Simulation summary

titanium ruthenium germanide Ti2Ru3Ge (#65); HSE06; theoretical band gap 0.00 eV
Y2RhPtSi4 (Amm2); r²SCAN; absorption of a small sphere in water (400 to 700 nm) 19 μm²/μm³; absorption of a small sphere in water (700 to 1350 nm) 7.0 μm²/μm³
sodium cobalt bromide Na4CoBr6 (#9); r2SCAN+U+rVV10; mean Bader basin volume (Na) 10.5 Å³; mean Bader basin volume (Co) 13.8 Å³; mean Bader basin volume (Br) 45.4 Å³
intermetallic SrCuBi2 (#129); r2SCAN+rVV10; unscreened plasma energy of free electrons 4.87 eV; least unscreened plasma energy over polarisations 2.27 eV; lowest plasmon 2.29 eV; width of clear window above plasmon 0.00 eV; plasmonic quality −ε1/ε2 at 633 nm 0.44; sunlight absorbed by an opaque piece 39 %